formula & symmetry & case & theory & result \\
\hline
VRh & Cmmm & Rh 3d core level, reference: rhodium, in space group 225 & r²SCAN & binding energy from the Fermi level 307.54 eV; binding energy shift 0.34 eV; initial state part of the shift 0.08 eV; screening part of the shift 0.25 eV \\
orthorhombic Sr$_2$PtGe$_3$ & Fmmm & Pt 4f7/2 level & HSE & binding energy from the Fermi level 70.28 eV \\